Simulation summary

Crystal & Symmetry & System & Functional & Remark & Result \\
\hline
Mg$_6$Sn$_2$Si & Immm & - & r²SCAN & - & Si a-axis RMS displacement at 298 K 0.091 angstrom; √⟨u_b²⟩ of Si at 298 K 0.090 angstrom; root-mean-square displacement of silicon along the c axis at 298 K 0.089 angstrom \\
BaMg$_2$BiSb & P3m1 & at 600 kelvin & r²SCAN+rVV10 & - & frequency at which the normalised accumulated lattice thermal conductivity reaches 50% 44 cm-1; frequency at which the normalised accumulated lattice thermal conductivity reaches 90% 78 cm-1 \\
Ba$_2$Zn$_2$P$_2$O & C2/m & - & r²SCAN & - & average phonon frequency of the Ba atoms 89 cm-1; average phonon frequency of the Zn atoms 146 cm-1; average phonon frequency of the P atoms 238 cm-1; average phonon frequency of the O atoms 283 cm-1 \\
TlSr2YCu2O7 & P4/mmm & - & HSE06 & - & electronic contribution to the dielectric constant 4.98; refractive index n 2.23; double refraction 0.001; reflectivity below the band gap 0.145; α$_{el}$ 23.5 Å³ per formula unit \\
MgAu(SeO$_3$)$_2$ & C2/m & - & r²SCAN & without LO-TO splitting & highest-frequency Γ mode without LO–TO splitting 925 cm-1 \\
CuAu-ordered GaSb$_{0.5}$As$_{0.5}$ & - & - & r²SCAN+rVV10 and r²SCAN & - & maximum squared thickness-shear coupling factor 1.0 %; largest thin-film piezoelectric coefficient e$_{31}$,f 0.27 C m⁻²; highest piezoelectric harvester figure of merit 0.5 GPa \\
Cd$_2$As$_3$I & C2/c & at 300 kelvin & r²SCAN+rVV10 & - & ω at 50% κ$_{ph}$ accumulation (100 nm grains) 33 cm-1; ω at 90% κ$_{ph}$ accumulation (100 nm grains) 131 cm-1 \\
KNaThF6 & P-3 & at 300 K & r²SCAN & - & phonon thermal conductivity 1.2 W/mK; lattice thermal conductivity without isotope scattering 1.2 W/mK; lattice thermal conductivity at a grain size of 100 nm 1.1 W/mK; thermal diffusivity due to phonons 0.47 mm²/s; volumetric heat capacity at constant volume 2.48 MJ/(m³ K); anharmonic phonon line width in % of frequency (heat-capacity-weighted average) 5.0 \\
CuAl2O4 & I41/amd & at 600 K & r²SCAN & - & intragrain lattice thermal conductivity along a for a grain size of 100 nm 3.2 W/mK; intragrain lattice thermal conductivity along b for a grain size of 100 nm 3.2 W/mK; lattice thermal conductivity along the c axis within a single 100 nm grain 3.1 W/mK \\
1T-tin diselenide & - & - & r²SCAN+rVV10 & - & wavenumber shift per unit pressure of the highest-lying mode 1.1 cm-1/GPa; mode Grüneisen parameter of the highest-frequency phonon 0.11; lowest mode gamma of vibrations at 50 cm-1 or higher 0.11; modulus of volume elasticity 25 GPa \\
ilmenite-type ZnMnO$_3$ & - & - & r²SCAN+U & - & mean onsite force constant of the zinc atoms 143 N/m; mean onsite force constant of the manganese atoms 464 N/m; mean onsite force constant of the oxygen atoms 232 N/m \\
monoclinic calcium gallate & - & at 300 kelvin & r²SCAN & - & ω at 50% κ$_{ph}$ accumulation (100 nm grains) 52 cm-1; ω at 90% κ$_{ph}$ accumulation (100 nm grains) 222 cm-1 \\